Within r²SCAN on HSE06 geometries, the point defect As_N in wurtzite aluminum nitride (charge +3, spin 1/2, about C1 symmetry, nucleus: Al with 4 N at 1.86 to 1.91 Å, 4.97 Å from the atom with the most spin) (remark: the isotropic part lacks core polarization) is found to have an isotropic component of the aluminum-27 hyperfine interaction of 10.5 MHz and a ²⁷Al anisotropic hyperfine constant b (A∥ = a + 2b) of 2.19 MHz. The point defect V_O in θ-aluminum oxide (C2/m, No. 12) (charge +1, spin 1/2, on the O site with 3 Al at a mean 1.83 Å, about Cs symmetry, nucleus: Al with 3 O at 1.74 to 1.77 Å, with the most spin) was studied in r²SCAN on HSE06 geometries (remark: this charge is never the stable one; the isotropic part lacks core polarization), where its isotropic component of the aluminum-27 hyperfine interaction equals 463 MHz and its ²⁷Al anisotropic hyperfine constant b (A∥ = a + 2b) equals 27.8 MHz.